Calculated properties

Formula, Space group, System, Theory, Remark, ⁸⁷Sr principal hyperfine coupling constant of smallest magnitude [MHz], Intermediate-magnitude principal value of the ⁸⁷Sr hyperfine tensor [MHz], Largest-magnitude principal value of the ⁸⁷Sr hyperfine tensor [MHz]
HZO (HfZrO4), "Pc, No. 7", "Sr at the Hf position complexed with N at the O position, polar orthorhombic phase, Hf and Zr in alternate (001) planes, charge 0, spin 1/2, on the O site with 2 Hf and 1 Zr at a mean 2.11 Å, about C1 symmetry, nucleus: Sr with 7 O at 2.34 to 2.93 Å and 1 N at 2.70 Å, part of the defect, 2.7 Å from the atom with the most spin", HSE06 hybrid DFT, the isotropic part lacks core polarization, 0.07, 0.92, 1.14